Task: estimate the RPA@r2SCAN result for cadmium cyanamide (CdCN2) (R-3m).
Answer: formation energy 1.99 eV/atom